formula & symmetry & system & theory & DOS within ~0.2 eV of EF [states/eV per atom] \\
\hline
Au3Sb2 & R-3m & (11-20) slab, 4.0 Å film & vdW-DF3-opt1 & 0.476 \\